Computed values

Compound  Case  Functional  Remark  XPS chemical shift of Al 2p3/2 from the substrate component [eV]  Al 2p3/2 BE shift from the substrate line (initial-state part only) [eV]  Final-state (screening) contribution to the Al 2p3/2 binding energy shift from the substrate line [eV]
bare a-Al2O3  surface Al atom (bonded to 3 O, and to O of the adsorbate; 0.2 Å below the adsorbate-free surface's top heavy atom) beside adsorbed atomic O, coverage 0.90 per nm²  r2SCAN ΔSCF on r2SCAN+rVV10 geometries  one small patch, and a learned potential made the glass  -0.15  -0.65  0.50